First-principles data

When a substitutional selenium impurity (Se_{C}) in cubic diamond (C) (charge +1, 1 unpaired electron) is calculated with r2SCAN, the Se off-site displacement Δr is 0.15 Å.